## HgCdSn2P4 (I-4), temperature: 300, mass of: Hg, mass: 112.4
Boltzmann equation in r2SCAN+rVV10, with Hg's mass set to 112.4 results
directionally averaged κ_L at 300 K from the r2SCAN phonon BTE with one element's mass altered: 6.77 W/(m·K)
lattice thermal conductivity along the most conductive direction at 300 K (BTE, r2SCAN, atomic mass of one element changed): 6.79 W/(m·K)
κ_lat along the lowest-conductivity axis (T = 300 K, BTE, r²SCAN, mass of one atomic species changed): 6.73 W/(m·K)
κ_lat anisotropy ratio (max/min) at 300 K from the r2SCAN phonon BTE with mass substitution on a single element: 1.01
κ_lat (avg., isotopically pure, 300 K, r2SCAN-BTE, mass of one element modified): 6.89 W/(m·K)
mean relative phonon linewidth at 300 K (BTE, r2SCAN, one element's mass changed): 0.78 %

## MoBO₃ (R3̄c, no. 167), temperature: 300, mass of: Mo, mass: 69.7
Boltzmann equation in r2SCAN, with Mo's mass set to 69.7 results
remark: without scattering by spins
directionally averaged κ_L at 300 K from the r2SCAN phonon BTE with one element's mass altered: 35.43 W/(m·K)
lattice thermal conductivity along the most conductive direction at 300 K (BTE, r2SCAN, atomic mass of one element changed): 36.65 W/(m·K)
κ_lat along the lowest-conductivity axis (T = 300 K, BTE, r²SCAN, mass of one atomic species changed): 32.99 W/(m·K)
κ_lat anisotropy ratio (max/min) at 300 K from the r2SCAN phonon BTE with mass substitution on a single element: 1.11
κ_lat (avg., isotopically pure, 300 K, r2SCAN-BTE, mass of one element modified): 37.15 W/(m·K)
r2SCAN phonon thermal conductivity in the a direction at 300 K from Boltzmann transport theory with one element's mass artificially altered: 36.65 W/(m·K)

## CdTlRbS₃ (Cc, no. 9), temperature: 300, mass of: S, mass: 79.0
Boltzmann equation in r2SCAN+rVV10, with S's mass set to 79 results
directionally averaged κ_L at 300 K from the r2SCAN phonon BTE with one element's mass altered: 0.37 W/(m·K)
lattice thermal conductivity along the most conductive direction at 300 K (BTE, r2SCAN, atomic mass of one element changed): 0.44 W/(m·K)
κ_lat along the lowest-conductivity axis (T = 300 K, BTE, r²SCAN, mass of one atomic species changed): 0.25 W/(m·K)
κ_lat anisotropy ratio (max/min) at 300 K from the r2SCAN phonon BTE with mass substitution on a single element: 1.72
κ_lat (avg., isotopically pure, 300 K, r2SCAN-BTE, mass of one element modified): 0.37 W/(m·K)
mean relative phonon linewidth at 300 K (BTE, r2SCAN, one element's mass changed): 5.74 %

## PbCs₂Ge (I4̄2d, no. 122), temperature: 300, mass of: Pb, mass: 72.6
Boltzmann equation in r2SCAN, with Pb's mass set to 72.6 results
directionally averaged κ_L at 300 K from the r2SCAN phonon BTE with one element's mass altered: 0.23 W/(m·K)
lattice thermal conductivity along the most conductive direction at 300 K (BTE, r2SCAN, atomic mass of one element changed): 0.24 W/(m·K)
κ_lat along the lowest-conductivity axis (T = 300 K, BTE, r²SCAN, mass of one atomic species changed): 0.21 W/(m·K)
κ_lat anisotropy ratio (max/min) at 300 K from the r2SCAN phonon BTE with mass substitution on a single element: 1.14
κ_lat (avg., isotopically pure, 300 K, r2SCAN-BTE, mass of one element modified): 0.23 W/(m·K)
mean relative phonon linewidth at 300 K (BTE, r2SCAN, one element's mass changed): 5.95 %

## BeSiO₃ (R3̄c, no. 167), temperature: 300, mass of: Be, mass: 4.0
Boltzmann equation in r2SCAN, with Be's mass set to 4 results
directionally averaged κ_L at 300 K from the r2SCAN phonon BTE with one element's mass altered: 14.66 W/(m·K)
lattice thermal conductivity along the most conductive direction at 300 K (BTE, r2SCAN, atomic mass of one element changed): 17.24 W/(m·K)
κ_lat along the lowest-conductivity axis (T = 300 K, BTE, r²SCAN, mass of one atomic species changed): 13.38 W/(m·K)
κ_lat anisotropy ratio (max/min) at 300 K from the r2SCAN phonon BTE with mass substitution on a single element: 1.29
κ_lat (avg., isotopically pure, 300 K, r2SCAN-BTE, mass of one element modified): 14.69 W/(m·K)
mean relative phonon linewidth at 300 K (BTE, r2SCAN, one element's mass changed): 6.72 %

## InAl(BO3)2 (R-3), temperature: 300, mass of: Al, mass: 114.8
Boltzmann equation in r2SCAN, with Al's mass set to 114.8 results
directionally averaged κ_L at 300 K from the r2SCAN phonon BTE with one element's mass altered: 17.77 W/(m·K)
lattice thermal conductivity along the most conductive direction at 300 K (BTE, r2SCAN, atomic mass of one element changed): 18.29 W/(m·K)
κ_lat along the lowest-conductivity axis (T = 300 K, BTE, r²SCAN, mass of one atomic species changed): 16.71 W/(m·K)
κ_lat anisotropy ratio (max/min) at 300 K from the r2SCAN phonon BTE with mass substitution on a single element: 1.09
κ_lat (avg., isotopically pure, 300 K, r2SCAN-BTE, mass of one element modified): 17.93 W/(m·K)
mean relative phonon linewidth at 300 K (BTE, r2SCAN, one element's mass changed): 0.94 %

## BePo (beryllium polonide) (P6₃mc, no. 186), temperature: 300, mass of: Po, mass: 127.6
Boltzmann equation in r2SCAN, with Po's mass set to 127.6 results
directionally averaged κ_L at 300 K from the r2SCAN phonon BTE with one element's mass altered: 72.10 W/(m·K)
lattice thermal conductivity along the most conductive direction at 300 K (BTE, r2SCAN, atomic mass of one element changed): 72.32 W/(m·K)
κ_lat along the lowest-conductivity axis (T = 300 K, BTE, r²SCAN, mass of one atomic species changed): 71.65 W/(m·K)
κ_lat anisotropy ratio (max/min) at 300 K from the r2SCAN phonon BTE with mass substitution on a single element: 1.01
κ_lat (avg., isotopically pure, 300 K, r2SCAN-BTE, mass of one element modified): 72.10 W/(m·K)
mean relative phonon linewidth at 300 K (BTE, r2SCAN, one element's mass changed): 0.33 %

## LuZnAlC2 (P3m1), temperature: 300, mass of: C, mass: 3.0
Boltzmann equation in r2SCAN, with C's mass set to 3 results
directionally averaged κ_L at 300 K from the r2SCAN phonon BTE with one element's mass altered: 21.82 W/(m·K)
lattice thermal conductivity along the most conductive direction at 300 K (BTE, r2SCAN, atomic mass of one element changed): 24.22 W/(m·K)
κ_lat along the lowest-conductivity axis (T = 300 K, BTE, r²SCAN, mass of one atomic species changed): 17.01 W/(m·K)
κ_lat anisotropy ratio (max/min) at 300 K from the r2SCAN phonon BTE with mass substitution on a single element: 1.42
κ_lat (avg., isotopically pure, 300 K, r2SCAN-BTE, mass of one element modified): 22.79 W/(m·K)
mean relative phonon linewidth at 300 K (BTE, r2SCAN, one element's mass changed): 0.72 %